Crystal & System & Functional & Remark & Change in adsorption energy from the clean surface (positive if weaker) [eV] \\
\hline
SiH2I2 adsorbed on Co/Si-terminated CoSi(100) precovered with 13.7 Si per nm² & 1.17 nm² cell & r²SCAN+rVV10//rev-vdW-DF2 & the same calculation in rev-vdW-DF2 missed its lab check on clean surfaces; an adsorbate has partly split; an adsorbed state may be short-lived; it may split as it lands; the slab's lower magnetic state isn't used; it binds differently on the clean surface & 2.12 \\
HCOOH adsorbed on Rh(211) precovered with 1.7 (Cp) per nm² & 1.78 nm² cell & rev-vdW-DF2 & this method missed its lab check on clean surfaces; the search may have missed a lower arrangement of the layer; the clean surface's cell may differ in width & 0.01 \\
SiH3 at Si-terminated MoSi2(112) (tetragonal polymorph) precovered by 1.8 C6H6 per nm² & slab area 1.65 × 10⁻¹⁴ cm² per cell & rev-vdW-DF2 & this method missed its lab check on clean surfaces; an adsorbed state may be short-lived; the clean surface's cell may differ in width & 0.19 \\
SiH2Cl adsorbed on Si-terminated CoSi2(111) precovered with 1.3 iPr-amd per nm² & 1.49 nm² cell, iPr-amd: N,N'-diisopropylacetamidinate & RPBE//rev-vdW-DF2 & the same calculation in rev-vdW-DF2 missed its lab check on clean surfaces; the clean surface's cell may differ in width & 0.76 \\